Calculated properties

1. fct PtFe, biaxial ε∥ = -0.8%, (001) plane: optB88-vdW (remark: not the ground state) computed band gap 0.00 eV
2. NpAl3 (Pm-3m, no. 221), +4.5% [110] uniaxial strain, lateral dimensions fixed: HSE06 (remark: not the ground state) computed band gap 0.00 eV
3. Nb4Mo3Ni2 (P-3m1), on the lattice of Nb4Mo3Ru2: MS-PBEl computed band gap 0.00 eV
4. ZrTiVN3 (P-3m1, no. 164), P-3m1 ordered phase, 0% dissimilar pairs: WC computed band gap 0.00 eV
5. YZnSb (P63/mmc, no. 194): HISS computed band gap 0.00 eV
6. MnFe2Al3 (Cmmm, no. 65), external pressure of 6 GPa: PBEsol computed band gap 0.00 eV
7. Ti2Nb3Ru5 (P4/mmm, no. 123), under +3% shear between [001] and [110]: r²SCAN computed band gap 0.00 eV
8. H2Mn2O3 (P-3m1, no. 164), using the H2Zn2O3 cell parameters: rev-vdW-DF2 computed band gap 0.00 eV